{"formula": "a-SiO₂ with 4.1 F atoms/nm²", "case": "etch step (*O)3SiF + H2O(g) → (*O)2SiF(OH) + *OH (H2O breaking the Si-O back bond), at the Si that starts bonded to F at 1.56, O at 1.61, O at 1.62 and O at 1.64 Å, whose 1.62 Å bond breaks, 1.45 nm² cell", "xc": "transition-state theory on HSE06-D3(BJ)//r2SCAN+rVV10 with a ωB97M-V cluster correction", "remark": "r2SCAN+rVV10 missed its lab check on barriers; one patch of a glass that a learned potential made; one site of one small amorphous model; the surface is metastable, as it has a lower form", "log10 of the forward rate per vacant site (s⁻¹) from the gas at a reactant partial pressure of 1 Torr and 25 °C": -15.2, "log10 of the forward rate per vacant site (s⁻¹) from the gas at a reactant partial pressure of 1 Torr and 250 °C": -7.9, "log10 of the forward rate per vacant site (s⁻¹) from the gas at a reactant partial pressure of 1 Torr and 600 °C": -3.9, "log10 of the rate constant in s⁻¹ for reaction from the adsorbed state at 25 °C": -8.8, "log10 of the rate constant in s⁻¹ for reaction from the adsorbed state at 250 °C": -0.2}
{"formula": "β-Si3N4(0001) with 6.0 NH2 and 6.0 NH per nm²", "case": "reaction N-H* + BMe3 → N-BMe2* + CH4 (first ligand exchange), 1.50 nm² cell", "xc": "transition-state theory on HSE06-D3(BJ)//r2SCAN+rVV10 with a ωB97M-V cluster correction", "remark": "r2SCAN+rVV10 missed its lab check on barriers", "log10 of the gas-surface reaction rate per available site (s⁻¹) at a reactant partial pressure of 1 Torr and 100 °C": -11.0, "log10 of the gas-surface reaction rate per available site (s⁻¹) at a reactant partial pressure of 1 Torr and 200 °C": -8.8, "log10 of the gas-surface reaction rate per available site (s⁻¹) at a reactant partial pressure of 1 Torr and 300 °C": -7.4, "log10 of the gas-surface reaction rate per available site (s⁻¹) at a reactant partial pressure of 1 Torr and 400 °C": -6.4, "log10 of the rate constant (s⁻¹) for reaction from the adsorbed state at 100 °C": -7.8, "log10 of the rate constant (s⁻¹) for reaction from the adsorbed state at 200 °C": -3.3}